Computed values

## Zr3TiNb2N6 (zirconium titanium niobium nitride) [No. 1], neutral interstitial O atom, vs. pure elements, 24 atoms/cell
SevenNet-0 (machine-learned potential) results
defect formation enthalpy ΔHf: -0.50 eV

## Sc-Zn-Sn compound Sc2Zn2Sn [No. 127], (100) face, 10.2-Å-thick slab
PET-MAD-S 1.6 (machine-learned potential) results
surface energy γ: 1.33 J m-2

## GaIn3P3Sb [No. 38]
HSE results
unit cell dimension a: 4.219 Å
length of lattice vector b: 8.397 Å
lattice parameter c: 11.93 Å
theoretical density: 4.940 g/cm3
average nearest-neighbor distance: 2.498 Å
In–neighbour distance averaged over the 4 closest atoms: 2.607 Å

## CdLiPSe4 [No. 82], Pb incorporated on the Li sublattice, 1/5 substitution
HSE results
calculated largest gap near EF: 2.015 eV
calculated HOMO-LUMO energy gap ΔEHL: 0.000 eV